Crystal	Symmetry	System	Theory	Remark	Result
amorphous indium-zinc oxide (1:2 In:Zn)	-	O atom (bonded to 2 In and 3 Zn; 3.25 Å from the defect) at an O vacancy holding one H (charge +1; as H on metal; the missing O was bonded to 4 Zn; nearest metals Zn at 1.9 Å, Zn at 1.9 Å, Zn at 2.4 Å, Zn at 3.1 Å and Zn at 3.2 Å)	HSE06 on r²SCAN geometries	such values missed their lab check; a learned potential made the glass	quadrupole coupling C_Q of ¹⁷O -2.19 MHz
Sb_4/m-HfO₂(1̄11) with 2.3 terminal OH/nm² and 2.3 bridging OH/nm²	-	minimum-energy configuration found, non-reacted with the surface	r²SCAN+rVV10	this method missed its lab check	binding energy per atom against isolated adatoms (positive if bound) 1.58 eV; energy to detach one atom as an isolated adatom 2.42 eV; binding energy per atom against free atoms (positive if bound) 2.47 eV; energy to split into adsorbed clusters of 2 and 2 atoms 1.95 eV
hydroxylated anatase TiO2(001), with 4.7 terminal OH per nm²	-	surface Ti atom (bonded to 5 O, and to O of the adsorbate; 1.6 Å below the adsorbate-free surface's top heavy atom; Ti-O 1.69 to 2.60 Å, Ti-adsorbate O 2.02 Å) beside the adsorbed product of the step OH* + MeSO3H → O3SMe* + H2O, coverage 0.78 per nm²	r²SCAN on r²SCAN+rVV10 geometries	the real surface's full reconstruction is left out; the product may have lower forms	Bader charge of Ti (ground state) 2.27 e; Bader charge of Ti (with the core hole, counting its charge) 2.09 e
antipolar o-HfO₂ (Pbca) containing 6.25% Al and 6.25% Gd on a cation basis plus compensating V_O on 3.12% of the O sublattice	-	fully relaxed, single Hf₂₈Al₂Gd₂O₆₂ SQS	r²SCAN+rVV10	not checked against measurements	shortest edge of the pseudocubic cell 5.018 Å; middle edge of the pseudocubic cell 5.054 Å; longest edge of the pseudocubic cell 5.202 Å
GaAl3P4	P-43m	interstitial Ni, an ordered alloy	hybrid DFT (HSE06)	a lower state may be missing; this method missed its lab check on levels	emission width at 300 K (electron capture at charge +1) 0.25 eV
monoclinic zirconium dioxide	-	defect pair of a Cl substitutional on O and a N substitutional on O (ClO–NO), charge +1, spin 1/2, on the O site with 3 Zr at a mean 2.09 Å and the O site with 3 Zr at a mean 2.09 Å, about C1 symmetry, nucleus: O with 3 Zr at 2.04 to 2.22 Å, 2.77 Å from the atom with the most spin	r²SCAN on HSE06 geometries	this charge is never the stable one	quadrupole coupling eQVzz/h of ¹⁷O -0.71 MHz; net spin on the atom (in its Voronoi cell) 0.036 electrons
the transition state of the gas-phase abstraction Pt(MeCp)(CH3)3 + CF3 → Pt(MeCp)(CH2)(CH3)2 + CHF3	-	doublet path	ωB97X-D3(BJ)	-	C-H distance (breaking bond) 1.28 Å; C-H Mayer bond order (breaking bond) 0.64; C-H distance (forming bond) 1.44 Å; C-H Mayer bond order (forming bond) 0.41
a 6-layer stack of WSe2 in AbA BcB CaC BcB AbA BcB stacking	-	sites lettered from the bottom, anions in capitals	DFT (LDA)	not checked against measurements; the LDA lacks long-range dispersion	interlayer binding energy (per interface) 12.44 meV/Å²
single adatom of Os on a one-layer-thick MoSe₂ sheet	-	-	rev-vdW-DF2	the same calculation in r2SCAN+rVV10 missed its lab check on metal adatoms; the adatom is metastable, as it's lower once it enters or rearranges the surface	adsorption energy from the free atom (negative if bound) -2.709 eV
hydrogenated amorphous silicon carbonitride (SiCN:H) with 21% H (modelled as Si46N32C26H28)	-	reaction Si-C + HCl → Si-Cl + H-C of one molecule with one Si-C bond, at one 1.96 Å bond picked for a low transition state and as typical, with the attacked Si bonded to 2 N and 2 C, and the leaving C to 1 H and 3 Si at angles of 106°, 114° and 120° to the bond	r²SCAN+rVV10	the glass is a bond-switching model; this glass's gap and easiest reactions may be those of defects	theoretical gap of the cell at Γ (before the molecule comes) 1.75 eV; theoretical gap of the cell at Γ (with the molecule beside it, before it reacts) 1.74 eV; theoretical gap of the cell at Γ (at the transition state) 1.77 eV; theoretical gap of the cell at Γ (in the product) 1.74 eV
Sb-for-Ti substitution in amorphous Ti₄₇N₃₃O₂₀	-	unweighted average over sites	DFT (r2SCAN)	not checked against measurements; a learned potential made the glass; some hops differ from the host atom's; only 1 site gave a value; sites were chosen for an easy hop of the host's atom	activation energy of the vacancy hop relative to Ti's own (barrier difference less binding) -1.43 eV
wurtzite ZnO with Co on 16.7% of the cation sites	-	stress-free, one quasi-random Zn40Co8O48 cell, lowest unconstrained path found for polarization reversal in 48 formula units	DFT (PBEsol)	not checked against measurements; a structure has almost no gap, so the k-mesh may be too coarse	switching barrier 59.2 meV per formula unit
rearranged form of fluorinated β-Ga2O3(010), with terminal F and bridging F	-	recoil ejection of F from the surface, velocity given to the outermost F atom at 25° from the outward normal, random unshadowed azimuth, 1 F-Ga bond to the surface, 1.37 nm² cell, T = 0 K	r²SCAN molecular dynamics	not checked against measurements	threshold recoil energy 5.91 eV; ratio of the threshold recoil energy to the frozen-atom removal energy 1.15
amorphous Si₃N₄ with NH₂ and NH surface densities of 4.3 and 4.3 nm⁻²	-	etch step (*N)2(*NH)Si(NH2) + HCl(g) → (*N)(*NH)SiCl(NH2) + *NH (HCl breaking the Si-N back bond (to *N)), four-coordinate Si site, Si-N = 1.71/1.71/1.81/1.85 Å in the initial state, 1.85 Å bond dissociates, 1.16 nm² periodic cell	r²SCAN+rVV10	its edge-sharing tetrahedra may be unusually reactive; one patch of a glass that a learned potential made; one site of one small amorphous model; the surface is metastable, as it has a lower form	highest occupied level of the slab (after the step, with any gaseous product gone, relative to vacuum) -4.97 eV; lowest unoccupied level of the slab (after the step, with any gaseous product gone, relative to vacuum) -0.98 eV; change in the cell's outward dipole (after the step, with any gaseous product gone, from the surface before the step) -0.26 e Å
diffusion of the interstitial O along the (114)[1-10] symmetric tilt grain boundary in C11b MoSi2	-	-	DFT (r2SCAN)	not checked against measurements	segregation energy from the same defect in bulk MoSi2 (negative if bound) -2.77 eV
clean RuO₂(110)	-	etch step CH3F(g) → CH3 (on 1 Ru) + F (on 1 Ru) (CH3F breaking its C-F bond), surface area of 1.18 nm² per cell	r²SCAN+rVV10	r2SCAN+rVV10's magnetism here may be an artefact	F-C distance at the transition state (a bond that the reaction breaks) 2.20 Å; lower bound on the transition state's imaginary frequency 262 cm-1
CH₂CHCHC on η2-CuAl(001) with mixed Al/Cu termination (cell axes ordered b < c < a)	-	-	RPBE//rev-vdW-DF2	the same calculation in rev-vdW-DF2 missed its lab check	formation energy (against CH4(g) and H2(g)) 5.63 eV
sinoite (disilicon dinitride oxide)	-	Cu substitutional on Si (CuSi), charge -3, atom: O with 1 Si at 1.55 Å and 1 Cu at 2.03 Å, 2.0 Å from the defect	r²SCAN ΔSCF	such values missed their lab check	core-level O 1s binding-energy shift (relative to the perfect crystal) -4.90 eV; initial-state part of the O 1s shift (relative to the perfect crystal) -4.32 eV; final-state (screening) part of the O 1s shift (relative to the perfect crystal) -0.58 eV
α-quartz silicon dioxide	No. 154	defect pair of a Sn substitutional on Si and F in an interstitial position (Sn_Si–Fᵢ), most stable geometry for each charge state	hybrid DFT (HSE06)	not checked against measurements	transition level above valence band (0/-1) 1.60 eV; pressure coefficient of the transition level's height above the valence band (0/-1) 46 meV/GPa; pressure coefficient of the transition level's depth below the conduction band (0/-1) 59 meV/GPa
Ni₂Al₃	No. 164	defect pair of Ti in an interstitial position and a vacancy on the Ni sublattice (Tiᵢ–V_Ni), in a hole beside the vacant site	DFT (PBEsol)	not checked against measurements	formation energy relative to that of Ti on Ni's site -0.94 eV; formation energy relative to that of Ti's most stable site (extreme Ni-rich limit, where a native defect costs no energy) 1.37 eV; formation energy relative to that of Ti's most stable site (extreme Al-rich limit, where a native defect costs no energy) 0.46 eV; formation energy relative to that of Ti's most stable site (chemical potentials midway between their two extremes) 0.91 eV
Nb₄N₃	No. 139	Cl bound to the Nb vacancy, lowest-energy Nb site, Cl coordinated by 5 Nb and 8 N, vacancy formation energy included, Cl referenced to Cl₂ gas and Nb to the pure element	RPBE on rescaled r²SCAN geometries	not checked against measurements	solution energy (without zero-point energy) 1.81 eV; solution energy (with zero-point energy from r2SCAN) 1.85 eV
beta-silicon carbide	-	Au substitutional on Si (AuSi), 3C polytype, charge -1, spin 1, about C3v symmetry, nucleus: Si with 4 C at 1.83 to 1.89 Å, 3.16 Å from the atom with the most spin, mean of 3 alike	PBEsol on HSE06 geometries	the ground state is unsure; the isotropic part lacks core polarization	isotropic ²⁹Si hyperfine coupling a 5.37 MHz; axial ²⁹Si hyperfine coupling b (A∥ = a + 2b) 0.09 MHz
tetragonal (P42/nmc) ZrO2 with Si on 3.12% of the cation sites and Ce on 3.12% of the cation sites	-	stress-free, one quasi-random Zr30SiCeO64 cell	r²SCAN+rVV10	not checked against measurements	mean optical permittivity 5.12
diamond cubic Si	Fd-3m	Au on Si's site next to interstitial Li, charge 0, spin 1, about C3v symmetry, nucleus: Si with 4 Si at 2.33 to 2.36 Å, 3.8 Å from the atom with the most spin, mean of 3 alike	hybrid DFT (HSE06)	the ground state is unsure; the isotropic part lacks core polarization	principal ²⁹Si hyperfine value (smallest in size) -5.95 MHz; principal ²⁹Si hyperfine value (middle in size) -5.98 MHz; principal ²⁹Si hyperfine value (largest in size) -11.1 MHz
amorphous indium-gallium oxide (1:2 In:Ga)	-	Ga atom (with a share of the trapped electrons; neighbours O at 1.89, 1.93 and 1.96 Å; nearest metal Ga at 2.63 Å; 1.49 Å from the defect) at an O vacancy (charge 0; the missing O was bonded to 3 Ga; nearest metals Ga at 1.5 Å, Ga at 1.5 Å, Ga at 2.4 Å, Ga at 3.0 Å and Ga at 3.0 Å)	LAK on r²SCAN geometries	such values missed their lab check; a learned potential made the glass	quadrupole coupling C_Q of ⁷¹Ga 11.2 MHz; field-gradient asymmetry η 0.25
O_i near the SiO₂/4H-SiC(11̄00) interface	-	0.0 Å from interface 2 inside 4H-SiC, 1 C + 1 Si bonds in charge state +1, 2 Si bonds in charge state -2	HISS	one site in one model; its rebonding leaves an atom further out short of a bond; its depth differs with its charge; the same calculation in HSE06 missed its lab check	effective correlation energy U (charge 0) 3.54 eV
α-aluminum oxide	No. 167	defect pair of a C substitutional on Al and a C substitutional on Al (CAl–CAl), charge -2, Ci symmetry, atom: one of the defect's two C, with 1 C and 2 O as neighbours	DFT (r2SCAN)	-	single-atom (Einstein) wavenumber (stiffest axis, with all other atoms held) 1503 cm-1; single-atom (Einstein) wavenumber (middle axis, with all other atoms held) 1135 cm-1; single-atom (Einstein) wavenumber (softest axis, with all other atoms held) 522 cm-1
Si-terminated MnP-type RhSi(011) with one Si atom replaced by Nb at a depth of 2.6 Å	-	axis convention b < a < c	r²SCAN+rVV10 on rescaled rev-vdW-DF2 geometries	the same calculation in rev-vdW-DF2 missed its lab check on pure metals	substitution energy (Nb taken from solid Nb, Si returned to solid Si) 1.46 eV
gas-phase abstraction Rh(EtCp)(chd) + CH3 → Rh(cyclo[C(CHCH3)CHCHCHCH])(chd) + CH4	-	chd: 1,3-cyclohexadiene	r²SCAN-D4//ωB97X-D3(BJ)	the same calculation in ωB97M-V missed its lab check on transition metals' reaction enthalpies	reaction enthalpy at 298 K -74.2 kJ/mol
reaction NH3* + F* → NH2* + HF* on Ru(0001) precovered with 13.8 O per nm²	-	in-plane cell area 1.02 nm²	r²SCAN+rVV10//rev-vdW-DF2	not checked against measurements; the layer rearranges into a higher form than its reference, and a lower one may exist	reaction energy (each species adsorbed separately) -0.15 eV
near-interface N_O in an a-HfO₂/a-InGaZn₄O₇ stack	-	z = 1.7 Å into a-HfO₂ (z = 0 at interface 2), bonding neighbors: 3 Hf	HISS	one site in one model; includes a wider rearrangement of the stack; the same calculation in HSE06 missed its lab check	effective correlation energy U (charge 0) -0.57 eV
amorphous indium-gallium oxide (3:1 In:Ga)	-	O atom (bonded to 2 In and 1 Ga; 2.74 Å from the defect) at an O vacancy (charge +2; the missing O was bonded to 2 In and 1 Ga; nearest metals In at 2.3 Å, Ga at 2.3 Å, In at 2.4 Å, Ga at 3.2 Å and In at 3.4 Å)	DFT (r2SCAN)	such values missed their lab check; a learned potential made the glass; includes a lasting rearrangement of the glass	quadrupole coupling C_Q of ¹⁷O 5.92 MHz; field-gradient asymmetry η 0.37